Simulation summary

formula & space group & case & method & remark & result \\
\hline
HfK$_2$I$_6$ & R$\bar{3}$ & - & DD-r2SCANH & - & calculated minimum vertical band gap 4.169 eV \\
Sn$_7$In & I$\bar{4}$2m & - & DFT (LDA) & - & heat of formation 0.06 eV/atom \\
Cu3In2AlO6 & C2/m & - & PET-OMat-S (machine-learned potential) & - & average volume per atom 12.8 Å^3/atom \\
Sn$_2$Ag$_2$Ba & Fmmm & - & DFT-HSE06 & - & DOS within ~0.4 eV of E$_F$ 0.334 states/eV per atom \\
AlAuS$_2$ & R$\bar{3}$m & - & AK13 & - & average high-frequency dielectric constant 6.155; n$_{avg}$ (long-wavelength limit, mean over directions) 2.481; n$_e$ − n$_o$ 0.453 \\
AgVTi$_2$ & P4$_2$/mmc & - & r2SCAN+SOC & - & heat of formation 0.11 eV/atom \\
NbWS$_2$TeSe & Pm & - & rVV10 & doubtful: the cell and its end members may not have kept one structure & enthalpy of mixing ΔH$_{mix}$ from the R3m end members WNbS$_2$Se$_2$ and WNbS$_2$Te$_2$ -4.312 meV atom⁻¹ \\
Cu$_5$Co & P4/mmm & - & DFT-HSE06 & - & net magnetization 0.38 Bohr magnetons per atom \\
ZrHfMg$_2$N$_4$ & P2/m & (010) biaxial strain, ε = +3.6% & GLLB-SC & - & calculated minimum vertical band gap 2.457 eV \\
Ga2S2Se & I41md & - & PET-OMAD-S (machine-learned potential) & - & heat of formation -0.64 eV/atom \\
NiSr$_2$I$_6$ & C2/m & - & DFT-HSE06 & - & average electron effective mass 0.80 m0 \\
Ga$_2$Cu$_2$Se$_3$Te & C2 & - & DFT-HSE06 & - & softest optical mode frequency at q = 0 (negative if unstable) 61.49 cm⁻¹ \\